Calculated properties

Q: What does r2SCAN meta-GGA give for Al<sub>3</sub>INa<sub>4</sub>O<sub>12</sub>Si<sub>3</sub> in P-43n?
A: The largest squared coupling factor of the longitudinal thickness mode is 2.1 %, the maximum longitudinal piezoelectric coefficient d<sub>33</sub> is 4.6 pC/N, the highest longitudinal piezoelectric stress constant is 0.33 C/m², the highest e<sub>31</sub>,f of a substrate-clamped film is 0.29 C/m², the largest g<sub>33</sub> over all crystal orientations is 95.2 mV m/N and the highest thin-film figure of merit for energy harvesting (e31,f²/ε) is 1.8 GPa.

Task: estimate the r2SCAN meta-GGA result for LaMgNSe in P3m1.
Answer: largest squared coupling factor of the longitudinal thickness mode 1.0 %, maximum longitudinal piezoelectric coefficient d<sub>33</sub> 4.4 pC/N, highest longitudinal piezoelectric stress constant 0.32 C/m², highest e<sub>31</sub>,f of a substrate-clamped film 0.43 C/m², largest g<sub>33</sub> over all crystal orientations 49.9 mV m/N and highest thin-film figure of merit for energy harvesting (e31,f²/ε) 1.4 GPa

Task: estimate the r²SCAN+rVV10 result for Cl<sub>5</sub>Rb<sub>2</sub>Sb in I4mm.
Answer: largest squared coupling factor of the longitudinal thickness mode 0.3 %, maximum longitudinal piezoelectric coefficient d<sub>33</sub> 2.8 pC/N, highest longitudinal piezoelectric stress constant 0.07 C/m², highest e<sub>31</sub>,f of a substrate-clamped film 0.05 C/m², largest g<sub>33</sub> over all crystal orientations 45.8 mV m/N and highest thin-film figure of merit for energy harvesting (e31,f²/ε) 0.0 GPa

Task: estimate the r2SCAN meta-GGA result for BrCl<sub>2</sub>Li<sub>2</sub>Na in Cmc2<sub>1</sub>.
Answer: largest squared coupling factor of the longitudinal thickness mode 17.0 %, maximum longitudinal piezoelectric coefficient d<sub>33</sub> 39.9 pC/N, highest longitudinal piezoelectric stress constant 0.53 C/m², highest e<sub>31</sub>,f of a substrate-clamped film 0.53 C/m², largest g<sub>33</sub> over all crystal orientations 503.3 mV m/N and highest thin-film figure of merit for energy harvesting (e31,f²/ε) 4.5 GPa

Task: estimate the r2SCAN meta-GGA result for nitrate of soda (NaNO<sub>3</sub>) in R32.
Answer: largest squared coupling factor of the longitudinal thickness mode 1.8 % and highest longitudinal piezoelectric stress constant 0.22 C/m²

Task: estimate the r2SCAN meta-GGA result for rhombohedral sodium niobium oxide in R3c.
Answer: largest squared coupling factor of the longitudinal thickness mode 36.9 %, maximum longitudinal piezoelectric coefficient d<sub>33</sub> 86.5 pC/N, highest longitudinal piezoelectric stress constant 5.73 C/m², highest e<sub>31</sub>,f of a substrate-clamped film 7.41 C/m², largest g<sub>33</sub> over all crystal orientations 93.3 mV m/N and highest thin-film figure of merit for energy harvesting (e31,f²/ε) 61.6 GPa

Q: What does r2SCAN meta-GGA give for BeSnF4 in P21?
A: The largest squared coupling factor of the longitudinal thickness mode is 18.2 %, the maximum longitudinal piezoelectric coefficient d<sub>33</sub> is 21.8 pC/N, the highest longitudinal piezoelectric stress constant is 0.68 C/m², the highest e<sub>31</sub>,f of a substrate-clamped film is 0.47 C/m², the largest g<sub>33</sub> over all crystal orientations is 300.0 mV m/N and the highest thin-film figure of merit for energy harvesting (e31,f²/ε) is 4.1 GPa.

Q: What does r2SCAN meta-GGA give for SD-Li<sub>2</sub>NO<sub>2</sub>P?
A: The largest squared coupling factor of the longitudinal thickness mode is 4.9 %, the maximum longitudinal piezoelectric coefficient d<sub>33</sub> is 5.0 pC/N, the highest longitudinal piezoelectric stress constant is 0.90 C/m², the highest e<sub>31</sub>,f of a substrate-clamped film is 0.61 C/m², the largest g<sub>33</sub> over all crystal orientations is 67.0 mV m/N and the highest thin-film figure of merit for energy harvesting (e31,f²/ε) is 5.2 GPa.